DFT results

rev-vdW-DF2 run on CHCHCCHC(ads) → CCHCCHC(ads) + H(ads) on the Ni(111) surface (remark: this method missed its lab check) finished: activation barrier from the adsorbed reactant = 0.75 eV
r2SCAN+rVV10//rev-vdW-DF2 run on elementary step *SiF₄ → *SiF₃ + *F on the Ni/Si-terminated (010) facet of NiSi in the cell setting with b < a < c (remark: the same calculation in rev-vdW-DF2 missed its lab check) finished: activation barrier from the adsorbed reactant = 0.70 eV, energy of the transition state relative to the gas-phase reactant = 0.43 eV
optB88-vdW//rev-vdW-DF2 run on CH₂CHCCH(ads) → CH₂CHCC(ads) + H(ads) on the Mo(111) surface (remark: the same calculation in rev-vdW-DF2 missed its lab check) finished: activation barrier from the adsorbed reactant = 0.39 eV, energy of the transition state relative to the gas-phase reactant = -3.41 eV
RPBE//rev-vdW-DF2 run on bond-breaking step that turns adsorbed CH₃C(CH)NH into adsorbed CH₃C(CH)N plus hydrogen adatom on Al/Ni-terminated NiAl(110) finished: activation barrier from the adsorbed reactant = 1.64 eV
optB88-vdW//rev-vdW-DF2 run on *HCHO → *HCO + *H on CoSi₂(111) (Si-terminated) (remark: the same calculation in rev-vdW-DF2 missed its lab check) finished: activation barrier from the adsorbed reactant = 0.76 eV, energy of the transition state relative to the gas-phase reactant = -0.47 eV
RPBE//rev-vdW-DF2 run on elementary step c-(CH₂CHCHCHCHCH)* → C₆H₆* + H* over Ru(101̄5) finished: activation barrier from the adsorbed reactant = 0.55 eV
RPBE//rev-vdW-DF2 run on SiBr₃* dissociation to SiBr₂* + Br* over the hexagonal MoSi₂(101̄1) surface with Si termination (remark: the surface itself rearranges) finished: activation barrier from the adsorbed reactant = 0.10 eV
r2SCAN+rVV10//rev-vdW-DF2 run on CCCCC* dissociation into CCC* and C2* on the Al/Co-terminated CoAl(110) surface (remark: the same calculation in rev-vdW-DF2 missed its lab check; the energy of spin polarization is rev-vdW-DF2's; the slab's lower magnetic state isn't used) finished: activation barrier from the adsorbed reactant = 1.37 eV
optB88-vdW//rev-vdW-DF2 run on *SiBr₂Cl₂ → *SiBrCl₂ + *Br on TaSi₂(101̄2) (Si-terminated) (remark: the same calculation in rev-vdW-DF2 missed its lab check) finished: activation barrier from the adsorbed reactant = 0.41 eV, energy of the transition state relative to the gas-phase reactant = -0.18 eV
rev-vdW-DF2 run on *AlHCl → *AlH + *Cl on Al₃Ti(110) (Al-terminated) (remark: this method missed its lab check) finished: activation barrier from the adsorbed reactant = 0.30 eV
RPBE//rev-vdW-DF2 run on the reaction CH3C(O)2CHC(CH3)O* → CH3C(O)2CHC(CH2)O* + H* on Rh(211) finished: activation barrier from the adsorbed reactant = 0.51 eV
optB88-vdW//rev-vdW-DF2 run on the reaction CH2C(O)CHNCHO* → OCHNCHCO* + CH2* on Cu(111) (remark: the same calculation in rev-vdW-DF2 missed its lab check; the top lies below the separated reactants or products) finished: activation barrier from the adsorbed reactant = 1.42 eV
rev-vdW-DF2 run on reaction Ta(N(CH3)2)3(NH3)* → Ta(HN(CH3)2)(N(CH3)2)2(NH2)* on N-terminated ε-TaN(10-11) (remark: this method missed its lab check) finished: activation barrier from the adsorbed reactant = 0.83 eV
rev-vdW-DF2 run on the reaction CH2CH* → CH2C* + H* on Si-terminated PtSi(011) (axes b < a < c) (remark: this method missed its lab check) finished: activation barrier from the adsorbed reactant = 2.08 eV
RPBE//rev-vdW-DF2 run on bond cleavage in CHCHCHCHCC* yielding CCHCHCHCC* and H* on the Mo/N-terminated (001) facet of β-phase Mo₂N finished: activation barrier from the adsorbed reactant = 0.51 eV
RPBE//rev-vdW-DF2 run on reaction Al(C2H5)2(dmap)* → Al(C2H5)(dmap)* + C2H5* on Al-terminated θ-CuAl2(001), dmap: 1-dimethylamino-2-propoxide (remark: the barrier may be far too high, as the path may not begin at the reactant's lowest pose) finished: activation barrier from the adsorbed reactant = 0.85 eV, energy of the transition state relative to the gas-phase reactant = 0.71 eV